First-principles data

| Formula | System | Functional | Result |
|---|---|---|---|
| gaseous P(NMe2) | name: (dimethylamido)phosphorus | ωB97M-V//ωB97X-D3(BJ) | P 3p contribution to the orbital from which the electron is removed in vertical ionisation 95 %; rms radius of the hole orbital for vertical ionization 1.6 Å |
| gaseous PMe3 | name: trimethylphosphine | ωB97M-V//ωB97X-D3(BJ) | P 3p contribution to the orbital from which the electron is removed in vertical ionisation 65 %; P 3s contribution to the orbital from which the electron is removed in vertical ionisation 14 %; H 1s contribution to the orbital from which the electron is removed in vertical ionisation 11 %; C 2p contribution to the orbital from which the electron is removed in vertical ionisation 9 %; rms radius of the hole orbital for vertical ionization 1.6 Å |
| gaseous P(CF3)2 | name: bis(trifluoromethyl)phosphorus | ωB97M-V//ωB97X-D3(BJ) | P 3p contribution to the orbital from which the electron is removed in vertical ionisation 88 %; F 2p contribution to the orbital from which the electron is removed in vertical ionisation 7 %; rms radius of the hole orbital for vertical ionization 1.4 Å |
| gaseous PH2(CF3) | name: (trifluoromethyl)phosphine | ωB97M-V//ωB97X-D3(BJ) | P 3p contribution to the orbital from which the electron is removed in vertical ionisation 69 %; P 3s contribution to the orbital from which the electron is removed in vertical ionisation 14 %; F 2p contribution to the orbital from which the electron is removed in vertical ionisation 8 %; H 1s contribution to the orbital from which the electron is removed in vertical ionisation 4 %; rms radius of the hole orbital for vertical ionization 1.5 Å |
| gaseous PEt | name: ethylphosphorus | ωB97M-V//ωB97X-D3(BJ) | P 3p contribution to the orbital from which the electron is removed in vertical ionisation 92 %; H 1s contribution to the orbital from which the electron is removed in vertical ionisation 6 %; rms radius of the hole orbital for vertical ionization 1.5 Å |
| gaseous PH2F | name: fluorophosphine | ωB97M-V//ωB97X-D3(BJ) | P 3p contribution to the orbital from which the electron is removed in vertical ionisation 59 %; P 3s contribution to the orbital from which the electron is removed in vertical ionisation 16 %; F 2p contribution to the orbital from which the electron is removed in vertical ionisation 13 %; H 1s contribution to the orbital from which the electron is removed in vertical ionisation 10 %; rms radius of the hole orbital for vertical ionization 1.4 Å |
| gaseous TaF5(PMe3) | name: pentafluoro(trimethylphosphine)tantalum | ωB97M-V//ωB97X-D3(BJ) | P 3p contribution to the orbital from which the electron is removed in vertical ionisation 48 %; F 2p contribution to the orbital from which the electron is removed in vertical ionisation 13 %; C 2p contribution to the orbital from which the electron is removed in vertical ionisation 11 %; H 1s contribution to the orbital from which the electron is removed in vertical ionisation 9 %; Ta 5d contribution to the orbital from which the electron is removed in vertical ionisation 7 %; P 3s contribution to the orbital from which the electron is removed in vertical ionisation 6 % |
| gaseous P(OH)2 | name: dihydroxophosphorus | ωB97M-V//ωB97X-D3(BJ) | P 3p contribution to the orbital from which the electron is removed in vertical ionisation 76 %; O 2p contribution to the orbital from which the electron is removed in vertical ionisation 21 %; rms radius of the hole orbital for vertical ionization 1.5 Å |
| gaseous PHF | name: fluorohydridophosphorus | ωB97M-V//ωB97X-D3(BJ) | P 3p contribution to the orbital from which the electron is removed in vertical ionisation 89 %; F 2p contribution to the orbital from which the electron is removed in vertical ionisation 10 %; rms radius of the hole orbital for vertical ionization 1.4 Å |
| gaseous SiF4(PMe3) | name: tetrafluoro(trimethylphosphine)silicon | ωB97M-V//ωB97X-D3(BJ) | P 3p contribution to the orbital from which the electron is removed in vertical ionisation 45 %; F 2p contribution to the orbital from which the electron is removed in vertical ionisation 22 %; C 2p contribution to the orbital from which the electron is removed in vertical ionisation 10 %; H 1s contribution to the orbital from which the electron is removed in vertical ionisation 8 %; P 3s contribution to the orbital from which the electron is removed in vertical ionisation 6 %; rms radius of the hole orbital for vertical ionization 1.9 Å |
| gaseous PMe2(NHtBu) | name: (tert-butylamino)dimethylphosphine | ωB97M-V//ωB97X-D3(BJ) | P 3p contribution to the orbital from which the electron is removed in vertical ionisation 62 %; P 3s contribution to the orbital from which the electron is removed in vertical ionisation 14 %; H 1s contribution to the orbital from which the electron is removed in vertical ionisation 11 %; C 2p contribution to the orbital from which the electron is removed in vertical ionisation 9 %; rms radius of the hole orbital for vertical ionization 1.7 Å |